{"compound": "monoclinic La2Y3LuO9", "space_group": "Cm, No. 8", "system": "-1% biaxial strain in the (100) plane", "method": "DFT-PBE", "strain energy [meV per atom]": 2.331, "mean in-plane stress σ∥ (positive = tensile) [GPa]": -2.406}
{"compound": "hexagonal CdSe", "system": "+3% uniaxial strain along [11-20], other dimensions held", "method": "DFT-PBE", "strain energy [meV per atom]": 5.361, "σ (uniaxial, tension positive) [GPa]": 1.858}
{"compound": "monoclinic Sc2AlGaSiO8", "space_group": "Cm, No. 8", "system": "+2% biaxial strain in the (010) plane", "method": "PET-MAD-S 1.6 (machine-learned potential)", "strain energy [meV per atom]": 9.044, "mean in-plane stress σ∥ (positive = tensile) [GPa]": 6.734}
{"compound": "ordered W0.5Mo0.5Te2", "system": "nanosheet, +1.6% biaxial strain in its plane", "method": "SevenNet-l3i5 (machine-learned potential)", "strain energy [meV per atom]": 5.670, "mean in-plane stress (σxx + σyy)/2 (negative in compression) [N/m]": 1.495}
{"compound": "Ta2Nb3N5", "space_group": "P-6m2", "system": "-1.5% biaxial strain in the (0001) plane", "method": "DFT-r2SCAN", "strain energy [meV per atom]": 12.52, "mean in-plane stress σ∥ (positive = tensile) [GPa]": -12.68}
{"compound": "orthorhombic ZrHf2TiS8", "space_group": "C222, No. 21", "system": "+3% uniaxial strain along [001], other dimensions held", "method": "DFT (LDA)", "strain energy [meV per atom]": 9.799, "σ (uniaxial, tension positive) [GPa]": 4.926}
{"compound": "monoclinic Na5InGe2", "space_group": "P2_1/m, No. 11", "system": "-0.8% uniaxial strain along [100]", "method": "DFT-PBEsol", "strain energy [meV per atom]": 0.180, "σ (uniaxial, tension positive) [GPa]": -0.205}
{"compound": "orthorhombic WRuP2", "space_group": "Pmn2_1, No. 31", "system": "+3% shear strain between [100] and [001]", "method": "PET-OMat-S (machine-learned potential)", "strain energy [meV per atom]": 3.988, "shear stress [GPa]": 2.999}
{"compound": "trigonal InAl2P3", "space_group": "P3m1, No. 156", "system": "+2% uniaxial strain along [1-100], other dimensions held", "method": "MACE-MPA-0 (machine-learned potential)", "strain energy [meV per atom]": 4.066, "σ (uniaxial, tension positive) [GPa]": 2.850}
{"compound": "Cd2SSe", "space_group": "P3m1", "system": "+1% uniaxial strain along [0001]", "method": "PBE+D3(BJ)", "strain energy [meV per atom]": 0.491, "σ (uniaxial, tension positive) [GPa]": 0.613}
{"compound": "monoclinic In8P3As2Sb3", "space_group": "Pm, No. 6", "system": "-1.5% biaxial strain in the (100) plane", "method": "DFT-PBEsol", "strain energy [meV per atom]": 4.622, "mean in-plane stress σ∥ (positive = tensile) [GPa]": -1.699}
{"compound": "trigonal CsAu3Se2", "space_group": "P-3m1, No. 164", "system": "-2.25% biaxial strain in the (10-10) plane, other dimensions held", "method": "DFT-PBEsol", "strain energy [meV per atom]": 3.196, "mean in-plane stress σ∥ (positive = tensile) [GPa]": -0.839}
{"compound": "orthorhombic CoB", "space_group": "Pnma, No. 62", "system": "+2.4% uniaxial strain along [010]", "method": "PET-OMat-S (machine-learned potential)", "strain energy [meV per atom]": 5.034, "σ (uniaxial, tension positive) [GPa]": 8.405}
{"compound": "tetradymite-type Sb2SeTe2", "space_group": "R-3m", "system": "+0.75% biaxial strain in the (0001) plane", "method": "PBE+D3(BJ)", "strain energy [meV per atom]": 0.781, "mean in-plane stress σ∥ (positive = tensile) [GPa]": 0.570}
{"compound": "orthorhombic SrTiO3", "space_group": "Amm2, No. 38", "system": "-0.8% uniaxial strain along [100]", "method": "PET-MAD-S 1.6 (machine-learned potential)", "strain energy [meV per atom]": 0.654, "σ (uniaxial, tension positive) [GPa]": -2.197}
{"compound": "w-BN", "space_group": "P63mc", "system": "+1.5% biaxial strain in the (0001) plane, other dimensions held", "method": "PBE+D3(BJ)", "strain energy [meV per atom]": 8.113, "mean in-plane stress σ∥ (positive = tensile) [GPa]": 15.19}
{"compound": "Sr2PtO2S2", "space_group": "Imm2", "system": "-1% uniaxial strain along [001]", "method": "DFT-PBE", "strain energy [meV per atom]": 1.031, "σ (uniaxial, tension positive) [GPa]": -1.586}
{"compound": "HfCoNi2Si4", "space_group": "Pm", "system": "+2% uniaxial strain along [100]", "method": "MACE-MPA-0 (machine-learned potential)", "strain energy [meV per atom]": 1.705, "σ (uniaxial, tension positive) [GPa]": 2.017}
{"compound": "rhombohedral In3GaSbAs3", "space_group": "R3m, No. 160", "system": "+1% biaxial strain in the (0001) plane", "method": "MACE-MPA-0 (machine-learned potential)", "strain energy [meV per atom]": 1.844, "mean in-plane stress σ∥ (positive = tensile) [GPa]": 0.982}
{"compound": "tetragonal BaTiO3", "space_group": "P4mm", "system": "+1.6% biaxial strain in the (110) plane", "method": "rigid-ion Morse (force field)", "remark": "doubtful", "strain energy [meV per atom]": 6.917, "mean in-plane stress σ∥ (positive = tensile) [GPa]": 5.244}
{"compound": "trigonal Ga2NP", "space_group": "P3m1, No. 156", "system": "+1.5% uniaxial strain along [11-20]", "method": "DFT-PBE", "strain energy [meV per atom]": 1.433, "σ (uniaxial, tension positive) [GPa]": 2.045}
{"compound": "trigonal ZrNb2V3N6", "space_group": "P3m1, No. 156", "system": "+2% uniaxial strain along [0001], other dimensions held", "method": "PET-OMAD-S (machine-learned potential)", "strain energy [meV per atom]": 6.715, "σ (uniaxial, tension positive) [GPa]": 11.14}
{"compound": "TaCrP8", "space_group": "C2", "system": "+2% biaxial strain in the (001) plane, other dimensions held", "method": "PET-OMat-S (machine-learned potential)", "strain energy [meV per atom]": 12.91, "mean in-plane stress σ∥ (positive = tensile) [GPa]": 5.992}
{"compound": "W2MoS3Se3", "system": "nanosheet, +1% biaxial strain in its plane", "method": "DFT-PBE", "strain energy [meV per atom]": 2.604, "mean in-plane stress (σxx + σyy)/2 (negative in compression) [N/m]": 1.479}
{"compound": "rhombohedral ordered In1.5Ga0.5O3", "space_group": "R3, No. 146", "system": "-2% biaxial strain in the (0001) plane", "method": "PET-OMAD-S (machine-learned potential)", "strain energy [meV per atom]": 9.446, "mean in-plane stress σ∥ (positive = tensile) [GPa]": -6.523}
{"compound": "Mn2SnS4", "space_group": "Cmmm", "system": "-2.4% biaxial strain in the (001) plane", "method": "PET-OMat-S (machine-learned potential)", "strain energy [meV per atom]": 7.021, "mean in-plane stress σ∥ (positive = tensile) [GPa]": -2.404}
{"compound": "anti-NiAs-type NbN", "system": "+3% biaxial strain in the (0001) plane, other dimensions held", "method": "PET-OMat-S (machine-learned potential)", "strain energy [meV per atom]": 44.04, "mean in-plane stress σ∥ (positive = tensile) [GPa]": 20.19}
{"compound": "monoclinic ZrTa4C5", "space_group": "C2/m, No. 12", "system": "+2.4% biaxial strain in the (001) plane, other dimensions held", "method": "PET-MAD-S 1.6 (machine-learned potential)", "strain energy [meV per atom]": 24.62, "mean in-plane stress σ∥ (positive = tensile) [GPa]": 13.45}
{"compound": "hexagonal CaIn2", "space_group": "P6_3/mmc, No. 194", "system": "+1.5% biaxial strain in the (10-10) plane, other dimensions held", "method": "PET-OMat-S (machine-learned potential)", "strain energy [meV per atom]": 3.212, "mean in-plane stress σ∥ (positive = tensile) [GPa]": 1.187}
{"compound": "monoclinic CaMnTe2", "space_group": "C2/m, No. 12", "system": "-2.25% uniaxial strain along [010], other dimensions held", "method": "SevenNet-l3i5 (machine-learned potential)", "strain energy [meV per atom]": 3.000, "σ (uniaxial, tension positive) [GPa]": -1.493}
{"compound": "tetragonal Gd2AuSn4", "space_group": "P-4m2, No. 115", "system": "-2.4% uniaxial strain along [100]", "method": "SevenNet-l3i5 (machine-learned potential)", "strain energy [meV per atom]": 1.279, "σ (uniaxial, tension positive) [GPa]": -0.603}
{"compound": "2H-SiC", "system": "-0.5% uniaxial strain along [0001]", "method": "Tersoff (force field)", "strain energy [meV per atom]": 0.442, "σ (uniaxial, tension positive) [GPa]": -2.813}